Crystal; Space group; System; Functional; Remark; Result
AlSb; F-43m; S on Sb's site at the Al core of the 30° Shockley partial, Burgers vector 1/6⟨112⟩, line along ⟨110⟩, glide plane (111), core structure: glide set, with its core atoms paired along the line, one defect per 17.5 Å of line; DFT (r2SCAN); -; "distance between sulfur and its closest atom in the bulk, charge +1 2.53 Å; Lowdin charge of S, bulk defect in charge state +1 -0.25 e"
the reaction Ir(CH2CHCHCH2)(Cp)* → Ir(cyclo[CCHCHCHCH])(CH2CHCHCH2)* + H* on Ir(211) precovered with 7.7 NH per nm²; -; 1.82 nm² cell; rev-vdW-DF2; this method missed its lab check on clean surfaces' barriers; "activation energy from the adsorbed reactant 1.18 eV; transition-state destabilization relative to the clean surface, both energies referenced to the gas (positive = less stable) 3.38 eV"
amorphous GaZnO_x (Ga/Zn = 1/2); -; "O atom (bonded to 2 Ga and 2 Zn; 3.63 Å from the defect) at an O vacancy holding two H (charge +2; as one H on metal and a hydroxyl; the missing O was bonded to 1 Ga and 3 Zn; nearest metals Ga at 1.7 Å, Zn at 2.1 Å, Zn at 2.3 Å, Zn at 2.9 Å and Ga at 3.4 Å)"; LAK on r²SCAN geometries; "such values missed their lab check; a learned potential made the glass"; ¹⁷O quadrupolar coupling constant C_Q -2.23 MHz
two-HF pathway for Si–N cleavage of the silicon nitride model cluster SiF3-N(SiH3)2 in water; -; 3 extra explicit H2O, [preassociated etchant] = 1 M, associative alternative to the lowest-energy path found; r²SCAN-D4/SMD//B3LYP-D4; "this method missed its lab check; ωB97M-V's Si-N barriers are far below those from measured etch rates"; activation free energy at 25 °C (largest rise from the reactants or any earlier minimum) 32.8 kJ mol⁻¹